Crystal	System	Method	Remark	Preferred charge state for Fermi level at VBM (β-Ga$_2$O$_3$) [e]	Preferred charge state for Fermi level at CBM (β-Ga$_2$O$_3$) [e]
N on O's site near the interface of amorphous Al2O3 on β-Ga2O3(-201)	5.9 Å into the β-Ga2O3 from interface 1	r2SCAN	one site in one model; shallow levels aren't counted	0.00	-1
V_O near the a-SiO$_2$/β-Ga$_2$O$_3$($\bar{2}$01) interface	1.7 Å into the β-Ga2O3 from interface 2, at a site bonded to 3 Ga	TASK	one site in one model; shallow levels aren't counted; a nearby site is lower; a lower state of another sort isn't counted; includes a wider rearrangement of the stack	2	0.00